Calculations on gaseous MoO(OH) (name: hydroxooxomolybdenum) with CCSD(T)//ωB97X-D3(BJ) (remark: not checked against measurements) yield a vertical ionization energy of 8.06 eV, an adiabatic ionization energy of 8.00 eV, a vertical electron affinity of 0.97 eV, an adiabatic electron affinity of 1.06 eV and an anion vertical detachment energy of 1.06 eV.
With PBE0-D3(BJ)//ωB97X-D3(BJ), we obtain for gaseous InH2(NHtBu) (name: (tert-butylamido)dihydridoindium) (remark: not checked against measurements) a vertical ionization energy of 8.05 eV, an adiabatic ionization energy of 7.50 eV, an adiabatic electron affinity of 0.43 eV and an anion vertical detachment energy of 1.14 eV.